First-principles data

rhombohedral InScO₃ [No. 161], ε_biax = +1% in the (101̄0) plane, all other strains zero by r²SCAN → computed electronic band gap 3.38 eV
Fe2Co2PtAu3 [P4mm] by EAM (force field) (remark: without LO-TO splitting) → top zone-centre optical mode 246 cm-1